Calculated properties

## rhombohedral CdCN$_{2}$(11-20)/cubic SiGe(110)
r²SCAN+rVV10 with HSE06 band edges results
valence offset (film less substrate): -1.96 eV
conduction offset (film less substrate): 0.626 eV

## fcc Au(111) grown on orthorhombic NiGe(101)
r²SCAN+rVV10 results
work of separation: 2.44 J/m²
shortest distance across: 2.52 Å
contact potential: 0.550 eV

## tetragonal CrO$_{2}$(100) grown on trigonal Te(10-10)
r²SCAN+rVV10 results
remark: this method failed a lab check: work of separation
work of separation: 0.487 J/m²

## P6/mmm NbAu2(10-10) on F-43m ZnS(110)
r²SCAN+rVV10 results
shortest distance across: 2.41 Å
interface dipole: -0.617 eV

## Bi(0001)/MoSe$_{2}$ monolayer contact
r²SCAN+rVV10 results
unrelaxed work of separation: 0.291 J/m²
spacing: 3.33 Å
work function of the contact: 4.04 eV
change of vacuum level on adding the sheet: 0.0576 eV

## fcc Cu(110)/hexagonal Mg$_{3}$BN$_{3}$(10-12)
r²SCAN+rVV10 with HSE06 band edges results
remark: this method failed a lab check: a barrier's change between two metals on one substrate
electron barrier: 0.846 eV
hole barrier: 1.73 eV

## fcc Co(100) grown on cubic HfN(100)
r²SCAN+rVV10 results
work of separation: 3.01 J/m²
shortest distance across: 2.13 Å
contact potential: 2.18 eV

## P63/mmc Co(0001) on Fm-3m MgS(100)
r²SCAN+rVV10 with HSE06 band edges results
remark: this method failed a lab check: a barrier's change between two metals on one substrate
electron barrier: 1.07 eV
hole barrier: 2.76 eV

## α2-Ti$_{3}$Al(20-21) grown on cubic NaBr(110), coincidence cell 3
r²SCAN+rVV10 results
shortest distance across: 2.73 Å
interface dipole: 1.87 eV

## trigonal SiO$_{2}$(10-11)/tetragonal InGaAs$_{2}$(100) [zincblende (110)], coincidence cell 2
r²SCAN+rVV10 with HSE06 band edges results
valence offset (film less substrate): -3.52 eV
conduction offset (film less substrate): 3.78 eV

## cubic BaF$_{2}$(111) grown on rhombohedral NdAlO$_{3}$(01-12), coincidence cell 3
r²SCAN+rVV10 results
shortest distance across: 2.03 Å

## β-Al$_{0.5}$In$_{0.25}$Ga$_{1.25}$O$_{3}$/β-Al$_{1.5}$In$_{0.25}$Ga$_{0.25}$O$_{3}$ heterojunction, strained to β-Al$_{1.5}$In$_{0.25}$Ga$_{0.25}$O$_{3}$ (010)
a dielectric-dependent hybrid+SOC results
remark: this method failed a lab check: barrier for holes
hole barrier from the first layer into the second: 0.338 eV

## InAs$_{0.9375}$Sb$_{0.0625}$/AlAs$_{0.375}$Sb$_{0.625}$ heterojunction, strained to GaSb (001)
HSE06+SOC results
electron barrier from the first layer into the second: 1.13 eV
hole barrier from the first layer into the second: -0.00695 eV
calculated first layer's gap: 0.208 eV
calculated second layer's gap: 1.33 eV

## cubic YSb(100) grown on cubic SiGe(110)
r²SCAN+rVV10 results
remark: this method failed a lab check: work of separation
work of separation: 1.17 J/m²

## rhombohedral RbSmO$_{2}$(10-14)/tetragonal Ga$_{2}$AsP(112) [zincblende (110)]
r²SCAN+rVV10 with HSE06 band edges results
remark: 4f levels left out
valence offset (film less substrate): -2.49 eV
conduction offset (film less substrate): 0.639 eV

## orthorhombic Pd$_{2}$B(010)/tetragonal SnO$_{2}$(100)
r²SCAN+rVV10 with HSE06 band edges results
remark: this method failed a lab check: a barrier's change between two metals on one substrate
electron barrier: -0.0548 eV
hole barrier: 2.91 eV

## Nb3N2 (R-3c)
r²SCAN+rVV10 results
density: 8.24 g/cm³
energy above competing phases: 32 meV/atom
cohesive energy: 7.18 eV/atom
states at Fermi level: 0.50 per eV per atom

## HfMg$_{2}$N$_{2}$ (P-3m1)
vdW-DF-cx results
energy given off on taking up solid Mg: 0.00 eV per Mg atom

## fluorite CaF$_{2}$(111)/InSe(0001) (P6$_{3}$/mmc), coincidence cell 2
r²SCAN+rVV10 with HSE06 band edges results
valence offset (film less substrate): -3.76 eV
conduction offset (film less substrate): 4.62 eV

## cubic PtAl(100)/cubic SrS(100)
r²SCAN+rVV10 with HSE06 band edges results
remark: this method failed a lab check: a barrier's change between two metals on one substrate
electron barrier: 1.16 eV
hole barrier: 2.25 eV

## wurtz-stannite Cu$_{2}$MgSiS$_{4}$(010)/monoclinic V$_{2}$O$_{5}$(001)
r²SCAN+rVV10 with HSE06 band edges results
valence offset (film less substrate): 1.74 eV
conduction offset (film less substrate): 2.02 eV

## Ta8Ni7B6 (R-3)
r2SCAN meta-GGA results
remark: the magnetic order is undecided
net moment: 0.14 μB per atom

## cubic NaCl(110) grown on rhombohedral KHoS$_{2}$(10-14), coincidence cell 2
r²SCAN+rVV10 results
work of separation: 0.514 J/m²
shortest distance across: 2.77 Å
interface dipole: -0.0467 eV

## TiAl on top of InAs(110)
r2SCAN meta-GGA results
interface energy: 0.524 J/m²

## Ge$_{0.9375}$Sn$_{0.0625}$/Si$_{0.4375}$Ge$_{0.5625}$ heterojunction, strained to Si$_{0.75}$Ge$_{0.25}$ (001)
HSE06+SOC results
electron barrier from the first layer into the second: -0.150 eV
hole barrier from the first layer into the second: 0.603 eV
calculated first layer's gap: 0.401 eV
calculated second layer's gap: 0.854 eV

## TiO$_{2}$(100) (P4$_{2}$/mnm) grown on monoclinic Ga$_{2}$O$_{3}$(100)
r²SCAN+rVV10 results
work of separation: 0.714 J/m²
shortest distance across: 1.92 Å
interface dipole: 0.551 eV

## BeP$_{2}$Zn$_{2}$ (P1)
r2SCAN meta-GGA results
volume: 16.5 Å³ per atom

## Pnma SrY2O4(001) on F-43m SiGe(110)
r²SCAN+rVV10 with HSE06 band edges results
valence offset (film less substrate): -3.90 eV
conduction offset (film less substrate): 0.388 eV

## P41212 TeO2(101) on P42/mnm MgSb2O6(100)
r²SCAN+rVV10 with HSE06 band edges results
valence offset (film less substrate): 1.78 eV
conduction offset (film less substrate): 2.63 eV

## B2 YRh (Pm-3m)
r2SCAN meta-GGA results
net moment: 0.00 μB per atom

## hexagonal TaS$_{2}$(0001) grown on orthorhombic ZrPtGe(001)
r²SCAN+rVV10 results
work of separation: 1.39 J/m²
shortest distance across: 2.36 Å
contact potential: 1.64 eV

## graphite/ZrSe$_{3}$ monolayer contact
r²SCAN+rVV10 with HSE06 band edges results
remark: this method failed a lab check: a barrier's change between two contacts, against spectra
electron barrier: 0.381 eV
hole barrier: 0.843 eV